According to PBE0-D3(BJ)/SMD//B3LYP-D4, the aqueous-phase HF attack that cleaves the Hf–O bond of the Hf-silicate model cluster HfF₃-OSi(OH)₃ (3 further explicit waters, etchant at 1 mol/L, a path on which the metal first binds the new group) (remark: this method missed its lab check; the metal has fewer neighbors than in many solids, so may react far more easily than its film; the metal may hold too few waters; ωB97M-V's barriers on metals are below measured ones; forms with a further bridge, which can be much lower, were left out) has an activation free energy at 25 °C (largest rise from the reactants or any earlier minimum) of 37.1 kJ/mol and a log10 k (Eyring, per bond, k in s⁻¹, 25 °C, 1 M etchant) of 6.3. According to ωB97M-V/C-PCM//B3LYP-D4, the Si-H bond of Si(SiH₃)₂(OH)-H, a cluster model of Si, cleaved in water by HF with H₃O⁺ (3 further explicit waters, etchant at 1 mol/L, its parts already together, an alternative to the lowest path found, associative path) (remark: this method missed its lab check) has an activation free energy at 25 °C (largest rise from the reactants or any earlier minimum) of 93.8 kJ/mol. At the ωB97M-V/C-PCM//B3LYP-D4 level, HF-mediated Ge–Si bond scission in the SiGe model cluster Ge(SiH₃)(OH)₂-SiH₃ in water (6 further explicit waters, etchant at 1 mol/L, an alternative to the lowest path found, direct path with no adduct) (remark: this method missed its lab check; ωB97M-V's barriers for Ge and SiGe are far above those from measured etch rates) shows an activation free energy at 25 °C (largest rise from the reactants or any earlier minimum) of 156.8 kJ/mol. According to ωB97M-V/C-PCM//B3LYP-D4, F⁻-assisted hydrolysis of the Si–N bond in the silicon nitride cluster model SiF₃-N(SiH₃)₂ in aqueous solution (3 further explicit waters, etchant at 1 mol/L, a second alternative to the lowest path found, associative path) (remark: this method missed its lab check; rough, as a constrained structure stands in for a saddle; ωB97M-V's Si-N barriers are far below those from measured etch rates) has an activation free energy at 25 °C (largest rise from the reactants or any earlier minimum) of 40.8 kJ/mol. At the ωB97M-V/SMD//B3LYP-D4 level, the oxidation reaction of GeH(SiH₃)₂-SiH₃ (cluster representation of SiGe) at its Ge–Si bond with the aqueous H₂O₂/F⁻ system (3 further explicit waters, etchant at 1 mol/L, its parts already together, multistep oxidation) (remark: this method missed its lab check; ωB97M-V's barriers for Ge and SiGe are far above those from measured etch rates) shows an activation free energy at 25 °C (largest rise from the reactants or any earlier minimum) of 91.9 kJ/mol and a base-10 logarithm of the per-bond Eyring rate in s⁻¹ at 25 °C and a pre-associated etchant concentration of 1 mol L⁻¹ of -3.3. At the r2SCAN-D4/SMD//B3LYP-D4 level, NH₃-mediated Si–O bond scission in the SiO₂ model cluster SiF₃-OSiH₃ in water (3 further explicit waters, etchant at 1 mol/L, associative path) (remark: this method missed its lab check; another of the molecules may react from a side branch more easily) shows an activation free energy at 25 °C (largest rise from the reactants or any earlier minimum) of 36.5 kJ/mol and a log10 k (Eyring, per bond, k in s⁻¹, 25 °C, 1 M etchant) of 6.4. According to ωB97M-V/C-PCM//B3LYP-D4, the aqueous oxidation of the Ge-H bond of Ge(GeH3)F2-H (a cluster model of germanium) by peracetic acid (3 further explicit waters, etchant at 1 mol/L, multistep oxidation) (remark: this method missed its lab check; probably too high, as this functional overestimates saddles with a long O-O bond; ωB97M-V's barriers for Ge and SiGe are far above those from measured etch rates) has an activation free energy at 25 °C (largest rise from the reactants or any earlier minimum) of 131.1 kJ/mol and a log10 k (Eyring, per bond, k in s⁻¹, 25 °C, 1 M etchant) of -10.2. According to LC-ωPBE-D3(BJ)/SMD//B3LYP-D4, the aqueous cleavage of the In-O bond of In(OH)2(H2O)-OSn(OH)3 (a cluster model of an oxide of In, Ga, Zn or Sn, such as IGZO or ITO) by HF2⁻ (3 further explicit waters, etchant at 1 mol/L, a path on which the metal first binds the new group) (remark: this method missed its lab check; the metal has fewer neighbors than in many solids, so may react far more easily than its film; the metal may hold too few waters; ωB97M-V's barriers on metals are below measured ones; forms with a further bridge, which can be much lower, were left out) has an activation free energy at 25 °C (largest rise from the reactants or any earlier minimum) of 52.8 kJ/mol and a log10 k (Eyring, per bond, k in s⁻¹, 25 °C, 1 M etchant) of 3.5. According to r2SCAN-D4/SMD//B3LYP-D4, the reaction Ge(GeH₃)(OH)F-GeH₃ + HF₂⁻ (Ge-Ge cleavage, aqueous, Ge cluster model) (3 further explicit waters, etchant at 1 mol/L, associative path) (remark: this method missed its lab check; ωB97M-V's barriers for Ge and SiGe are far above those from measured etch rates) has an activation free energy at 25 °C (largest rise from the reactants or any earlier minimum) of 116.3 kJ/mol and a log10 k (Eyring, per bond, k in s⁻¹, 25 °C, 1 M etchant) of -7.6. According to LC-ωPBE-D3(BJ)/SMD//B3LYP-D4, the aqueous cleavage of the In-O bond of In(OH)₂(H₂O)-OZn(OH)(H₂O)₂ (a cluster model of an oxide of In, Ga, Zn or Sn, such as IGZO or ITO) by HCl (3 further explicit waters, etchant at 1 mol/L, its parts already together, an alternative to the lowest path found, a path on which the metal first binds the new group) (remark: this method missed its lab check; the metal has fewer neighbors than in many solids, so may react far more easily than its film; the metal may hold too few waters; ωB97M-V's barriers on metals are below measured ones; forms with a further bridge, which can be much lower, were left out) has an activation free energy at 25 °C (largest rise from the reactants or any earlier minimum) of 32.6 kJ/mol. According to PBE0-D3(BJ)/SMD//B3LYP-D4, the aqueous oxidation of the Si-Ge bond of Si(OH)-Ge at a corner of a ten-atom cage cut from silicon and capped with H, as on a (111) face, with Si elsewhere (a cluster model of SiGe) by H2O2 (3 further explicit waters, etchant at 1 mol/L, multistep oxidation) (remark: this method missed its lab check; ωB97M-V's barriers for Ge and SiGe are far above those from measured etch rates) has an activation free energy at 25 °C (largest rise from the reactants or any earlier minimum) of 83.1 kJ/mol and a log10 k (Eyring, per bond, k in s⁻¹, 25 °C, 1 M etchant) of -1.8. At the ωB97M-V/C-PCM//B3LYP-D4 level, aqueous Si-N bond scission in Si(NHSiH₃)₂(OH)-NHSiH₃ (a cluster representing silicon nitride) by H₃PO₄ in the presence of H₃O⁺ (3 further explicit waters, etchant at 1 mol/L, its parts already together, an alternative to the lowest path found, associative path) (remark: this method missed its lab check; ωB97M-V's Si-N barriers are far below those from measured etch rates) shows an activation free energy at 25 °C (largest rise from the reactants or any earlier minimum) of 55.5 kJ/mol. At the r2SCAN-D4/SMD//B3LYP-D4 level, the Ge-Si bond-breaking step in wet etching of SiGe (modeled by the GeH₂(SiH₃)-SiH₃ cluster) by liquid water (2 further explicit waters, in pure water, an alternative to the lowest path found, direct path with no adduct) (remark: this method missed its lab check; ωB97M-V's barriers for Ge and SiGe are far above those from measured etch rates) shows an activation free energy at 25 °C (largest rise from the reactants or any earlier minimum) of 208.6 kJ/mol. At the LC-ωPBE-D3(BJ)/SMD//B3LYP-D4 level, the oxidation of the Si-Si bond in the silicon cluster model Si(SiH₃)₃-SiH₃ by H₂SO₅ in aqueous solution (3 further explicit waters, etchant at 1 mol/L, its parts already together, one-step oxidation) (remark: this method missed its lab check) shows an activation free energy at 25 °C (largest rise from the reactants or any earlier minimum) of 146.7 kJ/mol and a base-10 logarithm of the per-bond Eyring rate in s⁻¹ at 25 °C and a pre-associated etchant concentration of 1 mol L⁻¹ of -12.9. According to PBE0-D3(BJ)/SMD//B3LYP-D4, the Si-Ge bond-breaking step in wet etching of SiGe (modeled by the Si(GeH₃)(OH)₂-GeH₃ cluster) by liquid water (6 further explicit waters, in pure water, associative path) (remark: this method missed its lab check; ωB97M-V's barriers for Ge and SiGe are far above those from measured etch rates) has an activation free energy at 25 °C (largest rise from the reactants or any earlier minimum) of 66.2 kJ/mol and a log10 of the per-bond transition state theory rate in s⁻¹ at 25 °C in pure H2O of 1.2. According to ωB97M-V/C-PCM//B3LYP-D4, the aqueous Ge(OGeH₃)(OH)₂-OGeH₃ + OH⁻ reaction (Ge–O cleavage, GeO₂ cluster model) (3 further explicit waters, etchant at 1 mol/L, associative path) (remark: this method missed its lab check) has an activation free energy at 25 °C (largest rise from the reactants or any earlier minimum) of 37.7 kJ/mol and a log10 k (Eyring, per bond, k in s⁻¹, 25 °C, 1 M etchant) of 6.2. At the ωB97M-V/SMD//B3LYP-D4 level, the aqueous oxidation of the Ge-Si bond of Ge(SiH3)3-SiH3 (a cluster model of SiGe) by ClO⁻ (3 further explicit waters, etchant at 1 mol/L, an alternative to the lowest path found, one-step oxidation) (remark: this method missed its lab check; only the oxidant's O transfer was searched, and its Cl transfer may be much faster; ωB97M-V's barriers for Ge and SiGe are far above those from measured etch rates) shows an activation free energy at 25 °C (largest rise from the reactants or any earlier minimum) of 54.1 kJ/mol. At the r2SCAN-D4/SMD//B3LYP-D4 level, the aqueous cleavage of the Sn-O bond of Sn(OH)3-OZn(OH)(H2O)2 (a cluster model of an oxide of In, Ga, Zn or Sn, such as IGZO or ITO) by acid hydrolysis with H3O⁺ (3 further explicit waters, etchant at 1 mol/L, hydrolysis) (remark: this method missed its lab check; the metal has fewer neighbors than in many solids, so may react far more easily than its film; the metal may hold too few waters; ωB97M-V's barriers on metals are below measured ones; forms with a further bridge, which can be much lower, were left out) shows an activation free energy at 25 °C (largest rise from the reactants or any earlier minimum) of 42.5 kJ/mol and a log10 k (Eyring, per bond, k in s⁻¹, 25 °C, 1 M etchant) of 5.3. At the r2SCAN-D4/SMD//B3LYP-D4 level, Zr-O bond breaking by aqueous HF/H₃O⁺ etchant in the ZrF₃-OSi(OH)₃ cluster model of Zr silicate (3 further explicit waters, etchant at 1 mol/L, its parts already together, a path on which the metal first binds the new group) (remark: this method missed its lab check; the metal has fewer neighbors than in many solids, so may react far more easily than its film; the metal may hold too few waters; ωB97M-V's barriers on metals are below measured ones; forms with a further bridge, which can be much lower, were left out) shows an activation free energy at 25 °C (largest rise from the reactants or any earlier minimum) of 33.5 kJ/mol and a base-10 logarithm of the per-bond Eyring rate in s⁻¹ at 25 °C and a pre-associated etchant concentration of 1 mol L⁻¹ of 6.9. According to ωB97M-V/C-PCM//B3LYP-D4, the aqueous cleavage of the Si-Si bond of Si(SiH3)F2-SiH3 (a cluster model of silicon) by OH⁻ (4 further explicit waters, etchant at 1 mol/L, associative path) (remark: this method missed its lab check) has an activation free energy at 25 °C (largest rise from the reactants or any earlier minimum) of 42.2 kJ/mol and a log10 k (Eyring, per bond, k in s⁻¹, 25 °C, 1 M etchant) of 5.4. At the LC-ωPBE-D3(BJ)/SMD//B3LYP-D4 level, aqueous Zr–N bond scission via acid hydrolysis with H₃O⁺ in a Zr(OH)₃-NH₂ cluster representing the oxidized surface of zirconium nitride (3 further explicit waters, etchant at 1 mol/L, hydrolysis) (remark: this method missed its lab check; the metal has fewer neighbors than in many solids, so may react far more easily than its film; the metal may hold too few waters; ωB97M-V's barriers on metals are below measured ones) shows an activation free energy at 25 °C (largest rise from the reactants or any earlier minimum) of 54.6 kJ/mol. According to ωB97M-V/C-PCM//B3LYP-D4, the aqueous cleavage of the Si-O bond of SiF3-OSi(NH2)3 (a cluster model of silicon oxynitride) by H3PO4 (3 further explicit waters, etchant at 1 mol/L, associative path) (remark: this method missed its lab check) has an activation free energy at 25 °C (largest rise from the reactants or any earlier minimum) of 26.3 kJ/mol and a log10 k (Eyring, per bond, k in s⁻¹, 25 °C, 1 M etchant) of 8.2. At the PBE0-D3(BJ)/SMD//B3LYP-D4 level, the attack of aqueous OH⁻, accompanied by N(CH₃)₄⁺, that breaks the Ge–Ge bond of the Ge cluster model Ge(GeH₃)₂(OH)-GeH₃ (3 further explicit waters, etchant at 1 mol/L, its parts already together, direct path with no adduct) (remark: this method missed its lab check; ωB97M-V's barriers for Ge and SiGe are far above those from measured etch rates) shows an activation free energy at 25 °C (largest rise from the reactants or any earlier minimum) of 76.3 kJ/mol and a base-10 logarithm of the per-bond Eyring rate in s⁻¹ at 25 °C and a pre-associated etchant concentration of 1 mol L⁻¹ of -0.6. According to LC-ωPBE-D3(BJ)/SMD//B3LYP-D4, H₃PO₄-mediated hydrolytic cleavage of the Si–Si bond of the silicon model cluster SiHF₂-SiH₃ in water (3 further explicit waters, etchant at 1 mol/L, an alternative to the lowest path found, associative path) (remark: this method missed its lab check) has an activation free energy at 25 °C (largest rise from the reactants or any earlier minimum) of 118.1 kJ/mol.